Compound & Space group & Case & Method & Remark & Result \\
\hline
alpha-Al$_{2}$O$_{3}$ & R$\bar{3}$c & silicon–vacancy defect pair ($\mathrm{Si_{Al}}$–$\mathrm{v_{O}}$), charge -2, spin 1/2, about C1 symmetry, nucleus: O with 4 Al at 1.84 to 2.16 Å, 3.29 Å from the atom with the most spin & HSE06 & - & ¹⁷O Fermi contact term -29.2 MHz; ¹⁷O anisotropic HFCC A$_{aniso}$ (A∥ = A$_{iso}$ + 2A_aniso) -2.76 MHz; quadrupolar coupling constant χ of oxygen-17 2.29 MHz; η$_{Q}$ 0.37; Voronoi spin population of the atom 0.027 electrons; integrated s spin density inside the atomic PAW sphere 0.003 electrons \\
bixbyite In$_{2}$O$_{3}$ & Ia$\bar{3}$ & missing indium atom ($\mathrm{v_{In}}$), charge -2, spin 1/2, on the In site with 6 O at a mean 2.19 Å, about C1 symmetry, nucleus: O with 3 In at 2.20 to 2.28 Å, with the most spin & PBEsol on HSE06 geometries & this charge is never the stable one & ¹⁷O Fermi contact term -24.1 MHz; ¹⁷O anisotropic HFCC A$_{aniso}$ (A∥ = A$_{iso}$ + 2A_aniso) -80.8 MHz; quadrupolar coupling constant χ of oxygen-17 -7.34 MHz; Voronoi spin population of the atom 0.562 electrons \\
low quartz (SiO$_{2}$) & - & boron–nitrogen defect pair ($\mathrm{B_{Si}}$–$\mathrm{N_{O}}$), charge -1, spin 1/2, about C1 symmetry, nucleus: O with 1 B at 1.47 Å and 1 Si at 1.58 Å, 2.43 Å from the atom with the most spin & DD-PBE0 on HSE06 geometries & - & ¹⁷O Fermi contact term -4.62 MHz; ¹⁷O anisotropic HFCC A$_{aniso}$ (A∥ = A$_{iso}$ + 2A_aniso) -3.58 MHz; quadrupolar coupling constant χ of oxygen-17 -6.10 MHz; Voronoi spin population of the atom 0.017 electrons \\
ferroelectric orthorhombic HfO$_{2}$ & - & hafnium–oxygen divacancy ($\mathrm{v_{Hf}}$–$\mathrm{v_{O}}$), charge -3, spin 1/2, on the O site with 3 Hf at a mean 2.10 Å, about C1 symmetry, nucleus: O with 4 Hf at 2.11 to 2.30 Å, 2.22 Å from the atom with the most spin & DD-PBE0 on HSE06 geometries & the electron may be partly the host's own & ¹⁷O Fermi contact term -21.8 MHz; ¹⁷O anisotropic HFCC A$_{aniso}$ (A∥ = A$_{iso}$ + 2A_aniso) -5.46 MHz; quadrupolar coupling constant χ of oxygen-17 -1.19 MHz; Voronoi spin population of the atom 0.085 electrons \\
rutile TiO2 & P42/mnm & Cu on Ti's site, charge 0, spin 3/2, about C1 symmetry, nucleus: O with 2 Ti at 1.87 to 1.98 Å and 1 Cu at 1.97 Å, 1.97 Å from the atom with the most spin, mean of 2 alike & HSE06 & a lower, rearranged state exists & ¹⁷O Fermi contact term -23.4 MHz; ¹⁷O anisotropic HFCC A$_{aniso}$ (A∥ = A$_{iso}$ + 2A_aniso) -6.57 MHz; quadrupolar coupling constant χ of oxygen-17 -4.14 MHz; η$_{Q}$ 0.44; Voronoi spin population of the atom 0.127 electrons; integrated s spin density inside the atomic PAW sphere 0.009 electrons \\
HfZrO$_{4}$ & Pc & carbon–vacancy defect pair ($\mathrm{C_{O}}$–$\mathrm{v_{O}}$), polar orthorhombic phase, Hf and Zr in alternate (001) planes, charge +1, spin 1/2, on the O site with 2 Hf and 2 Zr at a mean 2.19 Å and the O site with 2 Hf and 2 Zr at a mean 2.19 Å, about C1 symmetry, nucleus: O with 2 Hf at 2.06 to 2.12 Å and 1 Zr at 2.11 Å, 2.83 Å from the atom with the most spin & DD-PBE0 on HSE06 geometries & this charge is never the stable one & ¹⁷O Fermi contact term -7.93 MHz; ¹⁷O anisotropic HFCC A$_{aniso}$ (A∥ = A$_{iso}$ + 2A_aniso) -4.39 MHz; quadrupolar coupling constant χ of oxygen-17 1.39 MHz; Voronoi spin population of the atom 0.027 electrons \\
InGaZnO4 & P2/m & F on O's site next to Li on Zn's site, Ga and Zn ordered in rows, charge +2, spin 1, on the O site with 3 In and 1 Zn at a mean 2.12 Å, about C1 symmetry, nucleus: O with 2 Ga at 1.86 to 2.11 Å and 2 Zn at 2.04 to 2.05 Å, 2.65 Å from the atom with the most spin & HSE06 & - & ¹⁷O Fermi contact term -2.58 MHz; ¹⁷O anisotropic HFCC A$_{aniso}$ (A∥ = A$_{iso}$ + 2A_aniso) -5.00 MHz; quadrupolar coupling constant χ of oxygen-17 -2.84 MHz; η$_{Q}$ 0.44; Voronoi spin population of the atom 0.053 electrons; integrated s spin density inside the atomic PAW sphere 0.001 electrons \\
hafnon (HfSiO$_{4}$) & - & missing oxygen atom ($\mathrm{v_{O}}$), charge -3, spin 1/2, about Cs symmetry, nucleus: O with 1 Si at 1.63 Å and 2 Hf at 2.12 to 2.25 Å, 3.73 Å from the atom with the most spin, mean of 2 alike & PBEsol on HSE06 geometries & the state is in doubt & ¹⁷O Fermi contact term -5.46 MHz; ¹⁷O anisotropic HFCC A$_{aniso}$ (A∥ = A$_{iso}$ + 2A_aniso) -0.95 MHz; quadrupolar coupling constant χ of oxygen-17 -2.75 MHz; Voronoi spin population of the atom 0.019 electrons \\
sinoite (Si$_{2}$N$_{2}$O) & - & boron dopant on a silicon site ($\mathrm{B_{Si}}$), charge +1, spin 1, about C1 symmetry, nucleus: O with 2 Si at 1.61 to 1.65 Å, 2.68 Å from the atom with the most spin & DD-PBE0 on HSE06 geometries & - & ¹⁷O Fermi contact term -6.44 MHz; ¹⁷O anisotropic HFCC A$_{aniso}$ (A∥ = A$_{iso}$ + 2A_aniso) -2.06 MHz; quadrupolar coupling constant χ of oxygen-17 -5.41 MHz; Voronoi spin population of the atom 0.022 electrons \\
baddeleyite (ZrO$_{2}$) & - & carbon at an interstitial site ($\mathrm{C_{i}}$), charge -1, spin 1/2, about C1 symmetry, nucleus: O with 4 Zr at 2.16 to 2.31 Å, 2.69 Å from the atom with the most spin & HSE06 & this charge is never the stable one & ¹⁷O Fermi contact term -19.6 MHz; ¹⁷O anisotropic HFCC A$_{aniso}$ (A∥ = A$_{iso}$ + 2A_aniso) -5.75 MHz; quadrupolar coupling constant χ of oxygen-17 0.88 MHz; η$_{Q}$ 0.85; Voronoi spin population of the atom 0.041 electrons; integrated s spin density inside the atomic PAW sphere 0.002 electrons \\
monoclinic Ga$_{2}$O$_{3}$ & - & nitrogen at an interstitial site ($\mathrm{N_{i}}$), charge +2, spin 1/2, about C1 symmetry, nucleus: O with 1 N at 1.35 Å and 2 Ga at 2.00 to 2.21 Å, 1.35 Å from the atom with the most spin & PBEsol on HSE06 geometries & - & ¹⁷O Fermi contact term -11.0 MHz; ¹⁷O anisotropic HFCC A$_{aniso}$ (A∥ = A$_{iso}$ + 2A_aniso) -26.5 MHz; quadrupolar coupling constant χ of oxygen-17 -11.1 MHz; Voronoi spin population of the atom 0.153 electrons \\
3C-SiC & - & oxygen–vacancy defect pair ($\mathrm{O_{C}}$–$\mathrm{v_{Si}}$), 3C polytype, charge +1, spin 3/2, about C3v symmetry, nucleus: O with 3 Si at 1.84 to 1.85 Å, part of the defect, 3.5 Å from the atom with the most spin & DD-PBE0 on HSE06 geometries & a state with opposed spins is lower; not HSE06's ground state & ¹⁷O Fermi contact term -1.98 MHz; ¹⁷O anisotropic HFCC A$_{aniso}$ (A∥ = A$_{iso}$ + 2A_aniso) -0.76 MHz; quadrupolar coupling constant χ of oxygen-17 6.46 MHz; Voronoi spin population of the atom 0.024 electrons \\
A-type La$_{2}$O$_{3}$ & - & hydrogen–oxygen defect pair ($\mathrm{H_{i}}$–$\mathrm{O_{i}}$), charge 0, spin 1/2, about Cs symmetry, nucleus: O with 1 O at 2.02 Å and 4 La at 2.32 to 2.54 Å, with the most spin & DD-PBE0 on HSE06 geometries & this charge is never the stable one & ¹⁷O Fermi contact term -97.4 MHz; ¹⁷O anisotropic HFCC A$_{aniso}$ (A∥ = A$_{iso}$ + 2A_aniso) -80.5 MHz; quadrupolar coupling constant χ of oxygen-17 -7.51 MHz; Voronoi spin population of the atom 0.497 electrons \\
cassiterite (SnO$_{2}$) & - & gallium dopant on a tin site ($\mathrm{Ga_{Sn}}$), charge 0, spin 1/2, about C2v symmetry, nucleus: O with 2 Sn at 2.19 Å and 1 Ga at 2.20 Å, with the most spin & HSE06 & - & ¹⁷O Fermi contact term -50.5 MHz; ¹⁷O anisotropic HFCC A$_{aniso}$ (A∥ = A$_{iso}$ + 2A_aniso) -131 MHz; quadrupolar coupling constant χ of oxygen-17 -13.1 MHz; η$_{Q}$ 0.03; Voronoi spin population of the atom 0.896 electrons; integrated s spin density inside the atomic PAW sphere 0.013 electrons \\
MgO & Fm-3m & P on O's site, charge +2, spin 1/2, about C2 symmetry, nucleus: O with 1 P at 1.74 Å and 4 Mg at 2.07 to 2.26 Å, 1.74 Å from the atom with the most spin & r2SCAN on HSE06 geometries & this charge is never the stable one; in a test radical the isotropic part was over 25% off the all-electron value & ¹⁷O Fermi contact term -5.92 MHz; ¹⁷O anisotropic HFCC A$_{aniso}$ (A∥ = A$_{iso}$ + 2A_aniso) -6.92 MHz \\
wurtzite ZnO & P63mc & F on O's site next to a vacancy of Zn, charge 0, spin 1/2, about C1 symmetry, nucleus: O with 4 Zn at 1.96 to 1.99 Å, 3.02 Å from the atom with the most spin & DD-PBE0 on HSE06 geometries & - & ¹⁷O Fermi contact term -3.29 MHz; ¹⁷O anisotropic HFCC A$_{aniso}$ (A∥ = A$_{iso}$ + 2A_aniso) -5.68 MHz; quadrupolar coupling constant χ of oxygen-17 -0.54 MHz; Voronoi spin population of the atom 0.030 electrons \\